Q: What does DFT-PBEsol give for CaSb2O4 in C2/m?
A: The average distance d_avg from Sb to the 3 nearest atoms is 2.082 Å.